Q: What does LAK on r²SCAN geometries give for a Zn atom (with a share of the trapped electrons; neighbours O at 2.02, 2.05, 2.11 and 2.43 Å; nearest metal In at 2.69 Å; 2.67 Å from the defect) at interstitial H (charge -1; as a hydroxyl; nearest metals Ga at 2.3 Å, Ga at 2.4 Å, Ga at 2.7 Å, Zn at 2.7 Å and Zn at 2.7 Å) in amorphous InGaZnO4 (remark: such values missed their lab check; a learned potential made the glass; the structure isn't a minimum in HSE06; it may ionize in a larger cell; metals trap two of the electrons, and in HSE06 such forms are almost never as stable as charge +1; includes a lasting rearrangement of the glass)?
A: The ⁶⁷Zn NQCC (C_Q) is 19.8 MHz and the η<sub>Q</sub> is 0.42.